Computed values

Within r²SCAN+rVV10, Bi₃InSe₆ (P2₁/m, #11) is found to have a volume per atom of 28.4 Å3/atom.